Q: What does r2SCAN + T-matrix and Boltzmann transport give for La(Sn) in rutile O2Sn (charge -1, no free-carrier scattering, 1e20 defects/cm³) (remark: this method missed its lab check on dopants that give free carriers; the defect's scattering is probably a little low)?
A: The κ_lat perpendicular to c at 300 K is 26.7 W m-1 K-1 and the c-axis lattice thermal conductivity κL at 300 K is 37.4 W m-1 K-1.

Task: estimate the HSE06 (partly with r2SCAN force constants) + T-matrix and Boltzmann transport result for interstitial Ta in 4H-SiC (P63mc) (4H polytype, charge +3, no free-carrier scattering, averaged over directions) (remark: the same calculation in r2SCAN missed its lab check on dopants that give free carriers; the defect's scattering is probably a little low; rough, as it's largely extrapolated to long waves; from a small supercell, whose images affect the defect strongly).
Answer: κph (T = 300 K, n_def = 1 × 10²¹ cm⁻³) 29.9 W m-1 K-1

Q: What does PBEsol (partly with r2SCAN force constants) + T-matrix and Boltzmann transport give for Bi(In) in cubic In2O3 (C2-symmetric In site, charge +2, no free-carrier scattering, 1e20 defects/cm³) (remark: the same calculation in r2SCAN missed its lab check on dopants that give free carriers; the defect's scattering is probably a little low)?
A: The κL (300 K, defect IFC perturbation only) is 12.2 W m-1 K-1.

Q: What does PBEsol (partly with r2SCAN force constants) + T-matrix and Boltzmann transport give for interstitial As in wurtzite AlN (P63mc) (neutral, 1 unpaired electron, 1e20 defects/cm³) (remark: the same calculation in r2SCAN missed its lab check; leaves out scattering by the defect's spin or reorientation)?
A: The κ_lat perpendicular to c at 300 K is 87.7 W m-1 K-1 and the c-axis lattice thermal conductivity κL at 300 K is 90.0 W m-1 K-1.

Q: What does r2SCAN + T-matrix and Boltzmann transport give for La on In's site in wurtzite InN (P63mc) (neutral, 1e20 defects/cm³) (remark: this method missed its lab check)?
A: The κ_lat perpendicular to c at 300 K is 67.0 W m-1 K-1 and the c-axis lattice thermal conductivity κL at 300 K is 68.6 W m-1 K-1.

Task: estimate the r2SCAN + T-matrix and Boltzmann transport result for Ni on B's site in zinc-blende BP (F-43m) (charge +1, no free-carrier scattering) (remark: this method missed its lab check on dopants that give free carriers; rough, as its electronic state depends on the k-points).
Answer: lattice thermal conductivity at 300 K for a defect concentration of 1 × 10¹⁷ cm⁻³ 463 W m-1 K-1, lattice thermal conductivity at 300 K for a defect concentration of 1 × 10¹⁸ cm⁻³ 408 W m-1 K-1, lattice thermal conductivity (LTC) with 1 × 10^19 defects/cm^3 at T = 300 K 269 W m-1 K-1 and lattice heat conductivity for 1 × 10²⁰ defects per cubic centimetre at 300 K 109 W m-1 K-1

Q: What does PBEsol (partly with r2SCAN force constants) + T-matrix and Boltzmann transport give for Ba(In) in GaInO4Zn (#160) (ordered model, charge -1, no free-carrier scattering, 1e20 defects/cm³, averaged over directions) (remark: the same calculation in r2SCAN missed its lab check on dopants that give free carriers; the defect's scattering is probably a little low; the real, disordered material conducts heat much less well)?
A: The lattice thermal conductivity κL at 300 K for a boundary mean free path of 20 nm is 4.86 W m-1 K-1, the lattice thermal conductivity κL at 300 K for a boundary mean free path of 100 nm is 8.12 W m-1 K-1 and the lattice thermal conductivity κL at 300 K for a boundary mean free path of 1000 nm is 12.9 W m-1 K-1.

Task: estimate the HSE06 (partly with r2SCAN force constants) + T-matrix and Boltzmann transport result for P(O) in corundum-type Ga2O3 (charge +5, P relaxed off the site, like an interstitial beside a vacancy, no free-carrier scattering, averaged over directions) (remark: the same calculation in r2SCAN missed its lab check on dopants that give free carriers; the defect's scattering is probably a little low).
Answer: lattice thermal conductivity at 300 K for a defect concentration of 1 × 10¹⁷ cm⁻³ 14.7 W m-1 K-1, lattice thermal conductivity at 300 K for a defect concentration of 1 × 10¹⁸ cm⁻³ 14.6 W m-1 K-1, lattice thermal conductivity (LTC) with 1 × 10^19 defects/cm^3 at T = 300 K 13.5 W m-1 K-1, lattice heat conductivity for 1 × 10²⁰ defects per cubic centimetre at 300 K 9.21 W m-1 K-1 and κph (T = 300 K, n_def = 1 × 10²¹ cm⁻³) 4.20 W m-1 K-1

Q: What does r2SCAN + T-matrix and Boltzmann transport give for Ga(Zn) in cubic SeZn (charge +1, no free-carrier scattering, 1e20 defects/cm³) (remark: this method missed its lab check on dopants that give free carriers; the defect's scattering is probably a little low)?
A: The κL (300 K, defect IFC perturbation only) is 17.0 W m-1 K-1.

Q: What does HSE06 (partly with r2SCAN force constants) + T-matrix and Boltzmann transport give for interstitial Zn in zinc-blende InAs (F-43m) (charge +2, no free-carrier scattering, 1e20 defects/cm³) (remark: the same calculation in r2SCAN missed its lab check on dopants that give free carriers; the defect's scattering is probably a little low)?
A: The κ_lat at 300 K with defect-induced IFC changes alone (defect mass set to zero) is 18.0 W m-1 K-1.

Task: estimate the PBEsol (partly with r2SCAN force constants) + T-matrix and Boltzmann transport result for Nb(Ga) in alpha-GaN (charge +1, 1 unpaired electron, no free-carrier scattering, 1e20 defects/cm³) (remark: the same calculation in r2SCAN missed its lab check on dopants that give free carriers; the defect's scattering is probably a little low; leaves out scattering by the defect's spin or reorientation; from a small supercell, whose images affect the defect strongly; sensitive to a small gap between the defect's levels).
Answer: κ_lat perpendicular to c at 300 K 106 W m-1 K-1 and c-axis lattice thermal conductivity κL at 300 K 99.4 W m-1 K-1

Task: estimate the PBEsol (partly with r2SCAN force constants) + T-matrix and Boltzmann transport result for C(Be) in wurtzite BeO (#186) (charge -2, C relaxed off the site, like an interstitial beside a vacancy, no free-carrier scattering, 1e20 defects/cm³, averaged over directions) (remark: the same calculation in r2SCAN missed its lab check on dopants that give free carriers; the defect's scattering is probably a little low).
Answer: κL (300 K, defect IFC perturbation only) 128 W m-1 K-1